{"compound": "LuCsO2", "space_group": "I-42d", "method": "r2SCAN", "bulk modulus B [GPa]": 45}
{"compound": "TiGeTe", "space_group": "P4/nmm", "method": "r2SCAN", "bulk modulus B [GPa]": 40}
{"compound": "TiMg2O3", "space_group": "P-6m2", "method": "r2SCAN", "bulk modulus B [GPa]": 193}
{"compound": "Ta2Ti", "space_group": "P42/mnm", "method": "r2SCAN", "bulk modulus B [GPa]": 173}
{"compound": "Zn5Cs2Te6", "space_group": "P-4m2", "method": "r2SCAN+rVV10", "bulk modulus B [GPa]": 35}
{"compound": "GeAs2O7", "space_group": "C2", "method": "r2SCAN+rVV10", "bulk modulus B [GPa]": 112}
{"compound": "MgLa2Si2", "space_group": "Immm", "method": "r2SCAN", "bulk modulus B [GPa]": 63}
{"compound": "Na2MgI2Br2", "space_group": "Cmmm", "method": "r2SCAN+rVV10", "bulk modulus B [GPa]": 19}
{"compound": "HfTiIr2Pt4", "space_group": "I4/mmm", "method": "r2SCAN", "bulk modulus B [GPa]": 275}
{"compound": "tetragonal InTlSe2", "space_group": "I4/mcm", "method": "r2SCAN", "bulk modulus B [GPa]": 28}
{"compound": "Sc14Rb4Se14S7", "space_group": "R3", "method": "r2SCAN", "bulk modulus B [GPa]": 41}
{"compound": "Rh5MnY2B2", "space_group": "P4/mbm", "method": "r2SCAN", "bulk modulus B [GPa]": 173}